Simulation summary

Experimentally, CaAl2Si6O16 (phase not stated) has a formation enthalpy of -1828 kcal/mol (298 K). With DFT-r2SCAN, we obtain for CaAl2Si6O16 (P1) an E_f of -3.10 eV atom⁻¹.
With DD-r²SCANH with spin-orbit coupling, we obtain for Cu2BeSiTe4 (I-4) a calculated electronic band gap of 1.15 eV.
With DFT-r2SCAN, we obtain for Cu₃SiS₄ (I4̄2m, #121) a modulus of elasticity in shear of 34 GPa and a Young's modulus of 91 GPa.
Calculations on GdAgTe2 (P-421m) (temperature: 300, mass of: Ag, mass: 197.0) with Boltzmann equation in r²SCAN+rVV10, with Ag's mass set to 197 (remark: without scattering by spins) yield a r2SCAN Boltzmann-transport lattice thermal conductivity κ_lat at 300 K, averaged over x, y and z, with the mass of one element artificially changed of 0.89 W/m-K, a phonon thermal conductivity κph in the highest-κ direction at 300 K, from the Boltzmann equation with r2SCAN and a modified mass for one element of 0.92 W/m-K, a minimum over directions of the lattice thermal conductivity κl at 300 K from r2SCAN Boltzmann transport with mass substitution on one element of 0.82 W/m-K, a κL,max/κL,min at 300 K (r²SCAN, BTE, mass of one element modified) of 1.12, a mean phonon thermal conductivity of the isotopically pure crystal at 300 K from the Boltzmann transport equation in r2SCAN, with the mass of one element altered of 0.89 W/m-K and a lattice thermal conductivity along the a axis at 300 K from the Boltzmann transport equation in r2SCAN with the atomic mass of one element changed of 0.92 W/m-K.
Calculations on Zn₃Ni₂Ge (Fd3̄m, #227) with linear response in r²SCAN yield a λ of 0.33.
Experiment gives GaLiTe2 (I-42d) a band gap of 2.41 eV (chalcopyrite, single crystal, 298 K). Calculations on chalcopyrite GaLiTe₂ with evGW0 yield a calculated electronic band gap of 3.10 eV.
With DFT-r2SCAN, we obtain for the (110) surface plane of NiFe₈ (I4/mmm, #139) a surface energy of 2.46 J/m2.
Measurements on GeO2 (amorphous) find a Young's modulus of 43 GPa. Measurements on GeO2 (rutile structure, P42/mnm) find a shear modulus of 150.8 GPa (298 K, isotropic average). Calculations on GeO₂ (Fdd2, #43) with r²SCAN+rVV10 yield a modulus of elasticity in shear of 16 GPa and a Young's modulus of 41 GPa.
Calculations on the (311) surface of Pa2Co6B (Fm-3m) with DFT-r2SCAN yield a surface energy of 2.16 J/m2.
Calculations on Rh₃Te₈ (R3̄, #148) with r²SCAN, for the best-conducting or the mean polarisation (remark: above a zero of ε1 at 0.55 eV that is too damped to count) yield a lowest plasmon resonance energy (max-conductivity or avg. polarization) of 18.92 eV.
Calculations on AlY₃S₆ (Pnnm, #58) with DFT-r2SCAN yield a modulus of elasticity in shear of 48 GPa and a Young's modulus of 123 GPa.
With r²SCAN+rVV10, we obtain for the (101̄1) surface plane of SnSb₃ (R3̄m, #166) a work function φ of 4.34 eV.